Simulation summary

PbPdHo in P-62m, hexagonal by r²SCAN, quasi-harmonic to first order -> αV/3 at 300 K (r2SCAN) 13.8 ppm/K, r²SCAN mean coefficient of linear thermal expansion (CLTE) between 300 and 1000 K 14.2 ppm/K, r2SCAN-calculated mean Grüneisen constant at 300 K 2.09, r2SCAN thermal pressure coefficient at 300 K 3.84 MPa/K